{"formula": "Cd(0001)/tetragonal zirconia-structured ZrO2(101) interface", "xc": "r2SCAN+rVV10", "interlayer distance at the interface [angstrom]": 2.71}